Calculated properties

At the r²SCAN level, HT-clinoenstatite MgSiO$_{3}$ (T = 600 K) shows a 50% thermal conductivity accumulation frequency at 100 nm grain size of 123 cm^-1 and a 90% thermal conductivity accumulation frequency at 100 nm grain size of 467 cm^-1.
According to r²SCAN, gallium aluminum chromium sulfide (GaAl$_{2}$CrS$_{6}$) [C2/c] (T = 600 K) has a 50% thermal conductivity accumulation frequency at 100 nm grain size of 58 cm^-1 and a 90% thermal conductivity accumulation frequency at 100 nm grain size of 186 cm^-1.
According to r²SCAN, Y$_{2}$GeO$_{5}$ [C2/c] (T = 600 K) has a 50% thermal conductivity accumulation frequency at 100 nm grain size of 62 cm^-1 and a 90% thermal conductivity accumulation frequency at 100 nm grain size of 275 cm^-1.
At the r²SCAN level, lanthanum iridium oxide (La$_{6}$IrO$_{12}$) [R$\bar{3}$] (T = 600 K) shows a 50% thermal conductivity accumulation frequency at 100 nm grain size of 54 cm^-1 and a 90% thermal conductivity accumulation frequency at 100 nm grain size of 156 cm^-1.